DFT results

r2SCAN+rVV10 run on KCrO2(AsO4) (P-1, no. 2) finished: modulus of rigidity = 18.5 GPa, elastic modulus = 47.9 GPa
r2SCAN run on NbCoH3 (Cmcm, no. 63) finished: mass density = 7.23 g/cm^3, energy relative to the most stable decomposition products = 29 meV/atom, cohesive energy = 3.77 eV/atom, density of states at the Fermi energy = 0.34 per eV per atom
r2SCAN run on Ti2Pb2C (P6_3/mmc, no. 194) finished: modulus of rigidity = 40.2 GPa, elastic modulus = 101 GPa
r2SCAN run on Sr2MnSnO6 (R-3) finished: formation energy per atom = -2.52 eV/atom